{"compound": "orthorhombic Hg2GeO4", "space_group": "Fddd, no. 70", "system": "atomically thin sheet, 2 monolayers", "method": "DFT (LDA)", "E_vac − E_VBM [eV]": 7.13}